DFT results

We ran PET-OMat-S (machine-learned potential) on monoclinic Mn$_{2}$Fe$_{3}$Co$_{2}$Pt [C2/m] (+2.4% [001] uniaxial strain) and found that its average volume per atom is 12.6 Å3/atom.
When trigonal CdZn$_{5}$SSe$_{5}$ [P3m1] is calculated with GLLB-SC, the computed smallest valence-to-conduction band gap at the same k-point is 2.195 eV.
We ran LDA on tetragonal MgY$_{2}$ [I4/mmm] ((100)-plane biaxial strain: +2.25%) and found that its average volume per atom is 27.6 Å3/atom.
We ran MACE-MPA-0 (machine-learned potential) on rhombohedral Pt$_{2}$RuAl$_{4}$ [R3m] and found that its formation energy is -0.40 eV atom⁻¹.
We ran MS2 on rhombohedral tripotassium hexafluoroaluminate (K$_{3}$AlF$_{6}$) [R-3] (remark: doubtful) and found that its directional harmonic mean hole mass ⟨1/m$_{h}$*⟩⁻¹ is 8.609 m_0.
We ran r²SCAN on rhombohedral Ca$_{4}$NiSe$_{6}$ [R-3c] and found that its average volume per atom is 24.3 Å3/atom.
We ran LDA on orthorhombic SrMg$_{2}$Pt [Cmcm] and found that its computed electronic band gap is 0.00 eV.
We ran MACE-MPA-0 (machine-learned potential) on orthorhombic Sc$_{3}$HfCo$_{4}$ [Pmmm] ((001)-plane biaxial strain: -0.75%) and found that its E(ε) − E(0) is 1.204 meV atom⁻¹ and its mean in-plane stress σ$_{∥}$ (positive = tensile) is -1.697 GPa.
We ran OFR2 on rhombohedral Mg$_{3}$Hg$_{4}$Se$_{7}$ [R3m] (R3m site ordering, fraction of unlike pairs = 29%) (remark: doubtful: it includes the strain energy of another functional's geometry) and found that its relative energy vs. the R3m ordering with 14% heteroatomic pairs is 1.364 meV atom⁻¹.
We ran PET-MAD-S 1.6 (machine-learned potential) on rhombohedral HgSiCl$_{6}$ [R-3] and found that its formation energy is -0.94 eV atom⁻¹.
We ran HSE06 on wolframite-type NiMoO4 [P2/c] (spins 120° spiral) and found that its magnetic moment per atom is 0.00 μ_B/atom.
We ran r²SCAN on hexagonal La$_{3}$NiGa$_{5}$ [P-62m] and found that its formation energy is -0.64 eV atom⁻¹.
We ran DD-r2SCANH on rhombohedral As$_{2}$S$_{2}$Te [R3m] and found that its computed electronic band gap is 1.05 eV.
We ran r2SCAN+D3(BJ) on monoclinic C$_{20}$H$_{8}$N$_{2}$S$_{4}$ [P2$_{1}$] (at 6 GPa) (remark: without LO-TO splitting) and found that its highest phonon wavenumber at q = 0 (without LO–TO splitting) is 3315 cm⁻¹.
We ran r²SCAN on trigonal CoAg$_{3}$Sn$_{4}$ [P-3m1] and found that its average volume per atom is 21.2 Å3/atom.
We ran r²SCAN on Be2HgZn2Se5 [R3m] (+1.5% uniaxial strain along [11-20]) and found that its a is 3.917 Å, its cell length c is 48.86 Å, its ρ is 5.652 g/cm3, its mean nearest-neighbor separation is 2.352 Å, its distance from mercury to the closest atom in its first coordination shell is 2.602 Å and its longest Hg bond length in the first coordination shell is 2.630 Å.
We ran r2SCAN+D4 on triclinic C$_{11}$H$_{13}$ClN$_{2}$O [P-1] (+0.5% [100] uniaxial strain) (remark: doubtful) and found that its directional harmonic mean hole mass ⟨1/m$_{h}$*⟩⁻¹ is 5.467 m_0.
We ran optB88-vdW on tetragonal Mg$_{2}$HfZrRh$_{2}$Ga$_{2}$ [P-4m2] and found that its density of electronic states g(E) within roughly 0.2 eV on either side of the Fermi level is 0.567 states/eV per atom.
When tetragonal Ba$_{2}$Fe$_{2}$OSe$_{2}$Br$_{2}$ [I4/mmm] is calculated with r²SCAN, the ρ is 5.644 g/cm3, the mean nearest-neighbor separation is 2.744 Å, the a is 4.456 Å, the cell length c is 21.34 Å and the average Br-site bond length (8 nearest neighbors) is 3.167 Å.
When Cu4Al2InBS8 [C2] (-0.5% biaxial strain in the (001) plane) is calculated with PET-OMAD-S (machine-learned potential), the E(ε) − E(0) is 0.425 meV atom⁻¹ and the mean in-plane stress σ$_{∥}$ (positive = tensile) is -0.766 GPa.
When Hf3InP [Cmcm] (+2.4% uniaxial strain along [010]) is calculated with HSE06, the average volume per atom is 21.0 Å3/atom.
When BaLaTi2O5 [P4/mmm] is calculated with r²SCAN, the average volume per atom is 13.5 Å3/atom.
When NiWSe4 [P2/c] (-1.5% uniaxial strain along [100]) is calculated with r²SCAN, the computed electronic band gap is 0.00 eV.
When trigonal Sn$_{3}$Br$_{2}$I$_{4}$ [P-3m1] (at 2 GPa) is calculated with evGW0@PBEsol, the computed electronic band gap is 2.30 eV.
We ran CAM-B3LYP on rhombohedral In$_{6}$WO$_{12}$ [R-3] ((11-20)-plane biaxial strain: -0.75%) and found that its computed smallest valence-to-conduction band gap at the same k-point is 6.886 eV.
When tetragonal BeCu$_{2}$GeS$_{4}$ [I-4] ((001)-plane biaxial strain: -1%) is calculated with HSE06, the a is 5.194 Å, the cell length c is 10.17 Å, the ρ is 4.080 g/cm3, the mean nearest-neighbor separation is 2.171 Å, the distance from beryllium to the closest atom in its first coordination shell is 2.107 Å and the longest Be bond length in the first coordination shell is 2.107 Å.
When orthorhombic Ca$_{4}$O$_{2}$TeSe [Amm2] is calculated with PBEsol, the average volume per atom is 22.1 Å3/atom.
When orthorhombic perovskite YGaO$_{3}$ is calculated with r²SCAN, the effective mass of electrons is 0.47 m_0.
When Ga3AlPSb3 [R3m] is calculated with MN12-SX, the computed electronic band gap is 0.00 eV.
We ran PBEsol on rhombohedral Cd$_{2}$Al$_{2}$O$_{5}$ [R3m] and found that its average volume per atom is 11.7 Å3/atom.
We ran MEAM (force field) on tetragonal Co$_{3}$Pt [I4/mmm] (-4.5% [001] uniaxial strain) and found that its average volume per atom is 12.3 Å3/atom.
When Ni2Ag2In5Bi [P3m1] (-1.5% biaxial strain in the (0001) plane) is calculated with HSE06, the average volume per atom is 21.0 Å3/atom.